DFT (r2SCAN) predicts that MgMn₄N₅ (I4/m) has an incompressibility of 218 GPa.